Calculated properties

At the DFT (LDA) level, WTe2 [Pmn21] shows a density of states within about 0.4 eV of the Fermi energy of 0.302 states/eV per atom.